Computed values

compound  symmetry  system  functional  remark  result
beta-Si3N4  P63/m  Si on N's site next to a vacancy of N, on the N site with 3 Si neighbours at a mean 1.74 Å and the N site with 3 Si neighbours at a mean 1.74 Å, net spin 1 μB at charge -1 and 0 μB at charge -2  HSE06  one charge is never the lowest (negative U)  transition level above valence band (-1/-2) 3.60 eV; transition level below conduction band (-1/-2) 2.17 eV
monoclinic P21/c Hf$_{0.5}$Zr$_{0.5}$O$_{2}$  -  epitaxially strained to the (001) plane of the polar phase at +3% biaxial strain, in its own lowest-energy orientation, single Hf$_{16}$Zr$_{16}$O$_{64}$ SQS  r2SCAN+rVV10  -  mean Born effective charge of Hf 5.17 e; mean Born effective charge of Zr 5.24 e; mean Born effective charge of O -2.60 e
reaction RuSi(s) + SiH2I2(g) → 1/2 Ru2Si3(s) + 1/2 SiI4(g) + H2(g)  -  -  r2SCAN+rVV10//rev-vdW-DF2  not checked against measurements  electronic reaction energy -0.31 eV; reaction free energy with each gas at 1 bar (200 °C) -0.47 eV; reaction free energy with each gas at 1 bar (300 °C) -0.50 eV; reaction free energy with each gas at 1 bar (400 °C) -0.53 eV
the aqueous equilibrium [Ti(OH)4(H2O)2] + C4H6O6 ⇌ [Ti(C4H4O6)(OH)2(H2O)2] + 2 H2O  -  ligand, in any protonation state: L-tartrate  ωB97M-V/SMD//B3LYP-D4 with 12 explicit outer waters  not checked against measurements, and ωB97M-V/SMD's mean absolute error on binding constants is 1.8 log units  log10 of the equilibrium constant at 25 °C 11.0; standard Gibbs energy of reaction at 25 °C -62.9 kJ/mol
Pca2₁ Hf$_{0.75}$Zr$_{0.25}$O$_{2}$ with an uncompensated oxygen-vacancy concentration of 1.56% of the O sublattice  -  unstressed, one Hf$_{24}$Zr$_{8}$O$_{63}$ SQS, +P to −P along the lowest unconstrained path located, 32 f.u. switched  PBEsol  not checked against measurements; a path that begins at a vacancy wasn't tried  switching barrier 56.5 meV per formula unit
the gas-phase reaction Si(OMe)3(OtBu) → Si(OMe)3 + OtBu  -  -  a collision-limit estimate on r2SCAN-D4//PBE0-D3(BJ)  not checked against measurements  log10 of an upper bound on the high-pressure rate constant in s⁻¹ (200 °C) -33.9; log10 of an upper bound on the high-pressure rate constant in s⁻¹ (300 °C) -24.4; log10 of an upper bound on the high-pressure rate constant in s⁻¹ (400 °C) -17.7
clean platinum (111) surface  -  butanethiol adsorbed, 1.07 nm² of surface per supercell  optB88-vdW//r2SCAN+rVV10  not checked against measurements; its electronic state is in doubt  molecular adsorption energy (negative if bound) -1.73 eV
amorphous In-Ga-Zn oxide (In:Ga:Zn = 5:1:6)  -  In atom (bonded to 5 O; 3.45 Å from the defect) at interstitial H (charge -1; as H on metal; nearest metals Zn at 1.6 Å, Zn at 1.7 Å, In at 2.7 Å, In at 3.4 Å and Ga at 3.6 Å)  r²SCAN  not checked against measurements; a learned potential made the glass; usually not the lowest form at this charge; includes a lasting rearrangement of the glass; without the cell's charged background, about 0.2 eV higher per unit of positive charge; with the core hole its sign may differ  initial-state In 1s binding-energy shift (relative to its element's mean in the defect-free film) 0.10 eV; initial-state In 1s binding-energy shift (relative to the same atom without the defect) -0.19 eV